DFT results

HSE06+D3(BJ) run on PdPtNi₂Te₈ (C2/m) finished: calculated electronic band gap = 0.00 eV
hybrid DFT (HSE06) run on CaB₂O₄ (calcium metaborate) (Cccm) finished: calculated electronic band gap = 7.35 eV
hybrid DFT (HSE06) run on TaNbSi₂C₄ (P3m1), (101̄0) biaxial strain, ε_∥ = -4.5%, ε_⊥ = 0 finished: calculated electronic band gap = 0.00 eV
DFT-PBEsol run on PbZrO₃ (lead zirconate) (Ima2) finished: calculated electronic band gap = 2.07 eV
BEEF-vdW run on Hg₂Br₃I (Cm), at 2 gigapascals finished: calculated electronic band gap = 1.49 eV
hybrid DFT (HSE06) run on Hf₂ZrRh (P4/mmm), +1.6% strain applied along the [110] axis finished: calculated electronic band gap = 0.00 eV
hybrid DFT (HSE06) run on Pt₂SiGe₃ (Pn3̄m) finished: calculated electronic band gap = 0.00 eV
GW (G0W0@PBE) run on HfSi3C4 (P-4m2), on the lattice of TiSi3C4 finished: calculated electronic band gap = 0.99 eV
DFT (r2SCAN) run on greenockite (cadmium sulfide), +2% axial strain along [0001] at fixed cross-section finished: calculated electronic band gap = 1.54 eV; vs measured: unstrained CdS (wurtzite, P63mc): band gap 2.5 eV
hybrid DFT (HSE06) run on Ta₄GeSn₃ (Cmmm) finished: calculated electronic band gap = 0.00 eV
PBE0 run on Zn2SiO4 (I-42m), -0.5% uniaxial strain along [001] finished: calculated electronic band gap = 5.31 eV; vs measured: unstrained Zn2SiO4 (willemite, R-3): band gap 5.4 eV
TM run on LaFeGa₅ (P4/mmm) (remark: not the ground state; doubtful) finished: calculated electronic band gap = 0.00 eV
HSE06+D3 run on Ga₂TeS (P3̄m1) finished: calculated electronic band gap = 1.52 eV
SCAN+rVV10 run on PbHgS₂ (Amm2) finished: calculated electronic band gap = 0.00 eV
SOGGA11 run on MgAu₂SiSe₄ (Pmn2₁) finished: calculated electronic band gap = 1.53 eV
hybrid DFT (HSE06) run on YCoC (P4₂/mmc) finished: calculated electronic band gap = 0.00 eV; vs measured: band gap 0 eV (a metal, no gap)